Compound & Case & Theory & Remark & Result \\
\hline
amorphous Al$_{2}$O$_{3}$ film surface with an areal OH density of 7.2/nm² & reaction O-H* + MoO2Cl2 → O-MoO2Cl* + HCl at a full inhibitor layer of CF3COOH (bound by CF3COOH + OH* → C2O2F3* + H2O; 3.6 per nm²), 1.11 nm² cell, gas at 10 Pa & transition-state theory on r²SCAN+rVV10 & not checked against measurements; an unconfirmed saddle; one patch of a glass that a learned potential made; the slab has a lower form; with estimated vibrations & Arrhenius activation energy of the reaction from the adsorbed state (400 °C) 1.47 eV; log10 of the prefactor of the reaction from the adsorbed state in s⁻¹ (400 °C) 13.2; log10 of the rate constant of the reaction from the adsorbed state in s⁻¹ (400 °C) 2.2; log10 of the reaction probability per collision (400 °C) -9.8 \\
amorphous SiO$_{2}$ film surface with an areal OH density of 4.1/nm² & reaction Ru(tmm)(CO)3 → Ru(tmm)(CO)2* + CO (Ru(tmm)(CO)3 = tricarbonyl(trimethylenemethane)ruthenium) at a full inhibitor layer of (tert-butyl)(dimethylamino)dimethylsilane (bound by SiMe2(tBu)(NMe2) + H* → SiC6H15* + C2H7N; 2.1 per nm²), less one molecule per cell,, 1.45 nm² cell, gas at 10 Pa & transition-state theory on optB88-vdW//r²SCAN+rVV10 & not checked against measurements; one patch of a glass that a learned potential made; the slab has a lower form; with estimated vibrations & Arrhenius activation energy of the reaction from the adsorbed state (250 °C) 1.66 eV; log10 of the rate constant of the reaction from the adsorbed state in s⁻¹ (250 °C) -4.1; log10 of the reverse rate constant in s⁻¹ (250 °C) 11.0; log10 of the rate constant of desorption of the gaseous product in s⁻¹ (250 °C) 12.6; log10 of the reaction probability per collision (250 °C) -14.2 \\
amorphous Si$_{3}$N$_{4}$ film surface with NH$_{2}$ and NH site densities of 4.3 and 4.3 nm⁻², respectively & reaction RuCpEt(CO)2 → RuC9H10O2* (in which the surface's Si-N bond parts; RuCpEt(CO)2 = dicarbonyl(cyclopentadienyl)(ethyl)ruthenium) at a full inhibitor layer of acetic acid (bound by AcOH + NH2* → C2H3O2* + NH3; 4.3 per nm²), less one molecule per cell,, 1.16 nm² cell, gas at 10 Pa & transition-state theory on rev-vdW-DF2//r²SCAN+rVV10 & not checked against measurements; its edge-sharing tetrahedra may be unusually reactive; one patch of a glass that a learned potential made; the slab has a lower form; with estimated vibrations & Arrhenius activation energy of the reaction from the adsorbed state (250 °C) 1.43 eV; log10 of the rate constant of the reaction from the adsorbed state in s⁻¹ (250 °C) -2.7; log10 of the reverse rate constant in s⁻¹ (250 °C) 0.0; log10 of the forward rate per site in s⁻¹, ignoring the reverse reaction (250 °C) -10.6 \\
Ru(0001) (clean surface) & reaction HfCp(NMe2)3 → C11H22HfN3* + H* (by C-H scission; HfCp(NMe2)3 = (cyclopentadienyl)tris(dimethylamido)hafnium) at a full inhibitor layer of 1,3-dimethylimidazol-2-ylidene (bound by IMe → C5H7N2* + ½ H2; 3.8 per nm²), 1.57 nm² cell, gas at 10 Pa & transition-state theory on r²SCAN+rVV10 & not checked against measurements; from a constrained structure, not a true saddle; with estimated vibrations & Arrhenius activation energy of the reaction from the adsorbed state (250 °C) 3.45 eV; log10 of the prefactor of the reaction from the adsorbed state in s⁻¹ (250 °C) 8.4; log10 of the rate constant of the reaction from the adsorbed state in s⁻¹ (250 °C) -24.9; log10 of the reaction probability per collision (250 °C) -38.3 \\
TiN(111) covered by a complete O layer continuing the N sublattice, with H on one third of the O atoms & reaction O-H* + AlMe3 → O-AlMe2* + CH4 (AlMe3 = trimethylaluminium), 0.93 nm² cell, gas at 10 Pa & transition-state theory on rev-vdW-DF2//r²SCAN+rVV10 & this method missed its lab check on sticking probabilities & Arrhenius activation energy of the reaction from the adsorbed state (250 °C) 0.08 eV; log10 of the rate constant of the reaction from the adsorbed state in s⁻¹ (250 °C) 12.2; log10 of the reverse rate constant in s⁻¹ (250 °C) 4.9; log10 of the reaction probability per collision (250 °C) 0.0 \\
Cu(111) (clean surface) & reaction Ru(tmm)(CO)3 → Ru(tmm)(CO)2* + CO* (Ru(tmm)(CO)3 = tricarbonyl(trimethylenemethane)ruthenium) at a full inhibitor layer of 1,3-dimethylimidazol-2-ylidene (bound by IMe → C5H7N2* + ½ H2; 3.4 per nm²), 1.48 nm² cell, gas at 10 Pa & transition-state theory on optB88-vdW//r²SCAN+rVV10 & not checked against measurements; an unconfirmed saddle; with estimated vibrations & Arrhenius activation energy of the reaction from the adsorbed state (250 °C) 1.57 eV; log10 of the rate constant of the reaction from the adsorbed state in s⁻¹ (250 °C) -2.1; log10 of the reverse rate constant in s⁻¹ (250 °C) 0.6; log10 of the reaction probability per collision (250 °C) -15.6 \\
W(110) (clean surface) & reaction Mo(cht)(CO)3 → C10H7MoO3* + H* (by C-H scission; Mo(cht)(CO)3 = tricarbonyl(cycloheptatriene)molybdenum) at a full inhibitor layer of trimethoxy(propyl)silane (bound by Si(nPr)(OMe)3 → SiC5H13O2* + CH2O* + ½ H2; 2.0 per nm²), less one molecule per cell,, 1.48 nm² cell, gas at 10 Pa & transition-state theory on optB88-vdW//r²SCAN+rVV10 & not checked against measurements; the reference layer relaxed to a lower form; with estimated vibrations & Arrhenius activation energy of the reaction from the adsorbed state (250 °C) 1.40 eV; log10 of the rate constant of the reaction from the adsorbed state in s⁻¹ (250 °C) -0.4; log10 of the reverse rate constant in s⁻¹ (250 °C) 5.4; log10 of the reaction probability per collision (250 °C) 0.0 \\